Calculated properties

1. Sr2Hf3S8 (C2/m), at 2 GPa: GGA-PBEsol minimum optical phonon frequency ω_min at the Γ point (imaginary modes negative) 58.67 cm-1, ε∞ (isotropic average) 6.868, mean long-wavelength refractive index 2.621
2. AuCuIn2Te4 (I-42m), on the lattice of AgCuIn2Te4: PET-OMat-S (machine-learned potential) minimum optical phonon frequency ω_min at the Γ point (imaginary modes negative) 21.19 cm-1
3. TaPt5 (C2/m), -1.5% biaxial strain in the (001) plane: GGA-PBEsol minimum optical phonon frequency ω_min at the Γ point (imaginary modes negative) 107.3 cm-1
4. SrLaO4 (Cm): PET-OMat-S (machine-learned potential) minimum optical phonon frequency ω_min at the Γ point (imaginary modes negative) 98.16 cm-1